Computed values

the gas-phase dissociative electron attachment e⁻ + CBr2 → CBr + Br⁻
functional: B2GP-PLYP-D3(BJ)//ωB97X-D3(BJ)
remark: not checked against measurements
reaction threshold energy from thermochemistry at 0 K: -0.61 eV